With r2SCAN, we obtain for LuScAs$_{2}$O$_{8}$ [I$\bar{4}$m2, #119] (remark: without LO-TO splitting) a highest-frequency Γ mode without LO–TO splitting of 915 cm-1.
Calculations on NbNi$_{2}$ [Cmcm, #63] (+1.6% biaxial strain in the (001) plane, other dimensions held) with r2SCAN (remark: without LO-TO splitting) yield a highest-frequency Γ mode without LO–TO splitting of 229 cm-1.
Calculations on Ni4SnSiO8 [F-43m] with HSE06 (remark: without LO-TO splitting) yield a highest-frequency Γ mode without LO–TO splitting of 791 cm-1.
Calculations on CuPS$_{3}$ [P4$_{2}$/mnm, #136] (+3.6% uniaxial strain along [001]) with r2SCAN+D4 (remark: without LO-TO splitting) yield a highest-frequency Γ mode without LO–TO splitting of 568 cm-1.
Calculations on Hg$_{2}$Zn$_{5}$S$_{4}$Se$_{3}$ [R3m, #160] with r2SCAN (remark: without LO-TO splitting) yield a highest-frequency Γ mode without LO–TO splitting of 331 cm-1.
With r2SCAN, we obtain for ordered Hg$_{0.25}$Cd$_{0.75}$O [Pmmm, #47] (+1.5% uniaxial strain along [010]) (remark: without LO-TO splitting) a highest-frequency Γ mode without LO–TO splitting of 414 cm-1.
With PBEsol, we obtain for ordered Mg$_{0.8}$Zn$_{0.2}$S$_{0.6}$Se$_{0.4}$ [R3m, #160] (+1% biaxial strain in the (0001) plane) (remark: without LO-TO splitting) a highest-frequency Γ mode without LO–TO splitting of 387 cm-1.
Calculations on wurtzite MgTe [P63mc] (+0.75% biaxial strain in the (0001) plane) with HSE06 (remark: without LO-TO splitting) yield a highest-frequency Γ mode without LO–TO splitting of 260 cm-1.
With HSE06+D3, we obtain for ZrAs$_{2}$O$_{6}$F$_{2}$ [P$\bar{3}$m1, #164] (at 4 GPa) (remark: without LO-TO splitting) a highest-frequency Γ mode without LO–TO splitting of 1058 cm-1.
With Stillinger-Weber (force field), we obtain for Zn3S2Te [I-4m2] (remark: without LO-TO splitting) a highest-frequency Γ mode without LO–TO splitting of 442 cm-1.
With SOGGA, we obtain for CuIn$_{2}$BiSe$_{2}$ [I$\bar{4}$m2, #119] (remark: without LO-TO splitting) a highest-frequency Γ mode without LO–TO splitting of 194 cm-1.
With r2SCAN, we obtain for YSc$_{5}$WO$_{12}$ [P1, #1] (+2% biaxial strain in the (001) plane, other dimensions held) (remark: without LO-TO splitting) a highest-frequency Γ mode without LO–TO splitting of 805 cm-1.
With MACE-MPA-0 (machine-learned potential), we obtain for Zr$_{2}$Hf$_{2}$CoIrSi$_{4}$ [C222, #21] (remark: without LO-TO splitting) a highest-frequency Γ mode without LO–TO splitting of 508 cm-1.
Calculations on WMo$_{2}$S$_{4}$Te$_{2}$ [Cm, #8] (+2% uniaxial strain along [010]) with r2SCAN+D3(BJ) (remark: without LO-TO splitting) yield a highest-frequency Γ mode without LO–TO splitting of 427 cm-1.
Calculations on HfTaNi$_{4}$Si$_{4}$ [Cmmm, #65] (at 15 GPa) with PBEsol (remark: without LO-TO splitting) yield a highest-frequency Γ mode without LO–TO splitting of 606 cm-1.
With rVV10, we obtain for Sn$_{2}$PtS$_{3}$Se$_{3}$ [P3m1, #156] (at 2 GPa) (remark: without LO-TO splitting) a highest-frequency Γ mode without LO–TO splitting of 308 cm-1.
Calculations on Au$_{5}$Sn [R32, #155] with PBEsol (remark: without LO-TO splitting) yield a highest-frequency Γ mode without LO–TO splitting of 142 cm-1.
With PET-OMAD-S (machine-learned potential), we obtain for ordered W$_{0.75}$Mo$_{0.25}$Ta$_{2}$ [Immm, #71] (remark: without LO-TO splitting) a highest-frequency Γ mode without LO–TO splitting of 215 cm-1.
With r2SCAN, we obtain for BaZnGa3 [I4mm] (remark: without LO-TO splitting) a highest-frequency Γ mode without LO–TO splitting of 177 cm-1.
Calculations on cadmium diarsenide [I4$_{1}$22, #98] (-3% biaxial strain in the (110) plane) with optPBE-vdW (remark: without LO-TO splitting) yield a highest-frequency Γ mode without LO–TO splitting of 243 cm-1.
Calculations on PbSn$_{2}$ZnTe$_{4}$ [C2/m, #12] (on the lattice of CdSn2ZnTe4) with PET-MAD-S 1.6 (machine-learned potential) (remark: without LO-TO splitting) yield a highest-frequency Γ mode without LO–TO splitting of 129 cm-1.
With PBEsol, we obtain for Al$_{3}$PNSb [P3m1, #156] (remark: without LO-TO splitting) a highest-frequency Γ mode without LO–TO splitting of 709 cm-1.
Calculations on InGa4N5 [I-4m2] with PBEsol (remark: without LO-TO splitting) yield a highest-frequency Γ mode without LO–TO splitting of 676 cm-1.
Calculations on Pb$_{5}$Si$_{2}$C [P3m1, #156] with HISS (remark: without LO-TO splitting) yield a highest-frequency Γ mode without LO–TO splitting of 897 cm-1.
With r2SCAN, we obtain for Ba$_{3}$Lu$_{4}$O$_{9}$ [R3, #146] (+2.4% biaxial strain in the (10-10) plane) (remark: without LO-TO splitting) a highest-frequency Γ mode without LO–TO splitting of 655 cm-1.
Calculations on chromium(II) diphosphate [C2/m, #12] with r2SCAN (remark: not the ground state; without LO-TO splitting) yield a highest-frequency Γ mode without LO–TO splitting of 1136 cm-1.
With PBEsol, we obtain for NiBi$_{2}$ [C2/m, #12] (remark: without LO-TO splitting) a highest-frequency Γ mode without LO–TO splitting of 217 cm-1.
With PET-OMat-S (machine-learned potential), we obtain for CrSbF6 [R-3] (+4.5% shear strain between [1-100] and [0001]) (remark: without LO-TO splitting) a highest-frequency Γ mode without LO–TO splitting of 539 cm-1.
Calculations on Cs2SrCaI2Br4 [I4/mmm] (on the lattice of Cs2SrMnI2Br4) with PBEsol (remark: without LO-TO splitting) yield a highest-frequency Γ mode without LO–TO splitting of 254 cm-1.
With MACE-MPA-0 (machine-learned potential), we obtain for Ti$_{2}$NP [R3m, #160] (remark: without LO-TO splitting) a highest-frequency Γ mode without LO–TO splitting of 448 cm-1.
Calculations on 1T-niobium diselenide (+0.75% uniaxial strain along [1-100]) with GFN1-xTB (tight binding) (remark: without LO-TO splitting) yield a highest-frequency Γ mode without LO–TO splitting of 272 cm-1.
With r2SCAN, we obtain for ordered GeS$_{0.2}$Se$_{0.2}$Te$_{0.6}$ [Cm, #8] (-2% biaxial strain in the (001) plane) (remark: without LO-TO splitting) a highest-frequency Γ mode without LO–TO splitting of 245 cm-1.